## (11-20) AlBe4CuO6 surface (space group #194)
PBEsol results
ionisation energy: 4.58 eV

## Bi3YO6 (space group #148)
HSE06 results
theoretical band-gap energy: 3.67 eV

## Ta4Nb4NiBeSi2 (space group P4/nbm)
r2SCAN results
V/N: 15.7 Å3/atom

## Cr3Si-type NiV3
r2SCAN results
maximum local moment m_max: 0.45 μ_B
magnetisation μ0M: 0.00 T
modulus of the electron spin polarization P(EF): 0.00 %
energetic preference for ferromagnetism over the lowest-lying alternative ordering: -7 meV per magnetic atom

## HfY4N5 (space group #87)
r2SCAN results
crystallographic density Dx: 7.23 g/cm^3
formation energy with respect to competing phases: 13 meV atom⁻¹
cohesive energy: 6.66 eV/atom
N(EF): 0.14 per eV per atom

## Bi2Tc10Ti12Ba (space group #123)
r2SCAN results
V/N: 17.7 Å3/atom

## BN (space group #186)
r2SCAN+rVV10 results
formation energy from the elements: -1.38 eV/atom
observed: BN (phase not stated): formation enthalpy -254.1 kJ/mol (298 K)

## (1 0 3) ZrHf2C3 surface (space group #71)
r2SCAN results
remark: on (103)
r2SCAN activation energy for NH3 dissociation from the gas phase: 0.00 eV